Within HSE06 hybrid DFT, Cs2LaAgI6(10-10) (P-3m1, no. 164) (7.2 Å film) is found to have an EA of 2.1 eV.

Within r2SCAN meta-GGA, a neutral Al antisite on the Ti site in Ti6Ru7Al16 (Fm-3m, no. 225) (29-atom cell, from the pure elements) is found to have a ΔE_f of -0.9 eV.